1. [Hf(C₉H₆NO)(OH)(H₂O)₅]2+ (solvent: water), dodecahedral, singlet, ligand bound by 1 phenolic O and 1 ring N; ligand, in any protonation state: 8-hydroxyquinolinate: B3LYP-D4/C-PCM with 12 explicit outer waters d_mean(Hf–O_phenolic) 2.145 Å, average distance between Hf and the coordinating ring N of the ligand 2.417 Å, mean Hf–O(hydroxo) distance 2.045 Å, mean Hf–O(water) bond distance 2.278 Å, number of H-bonds donated to outer-shell waters 9, hydrogen-bond number N_HB (donor: outer waters, acceptor: solute) 4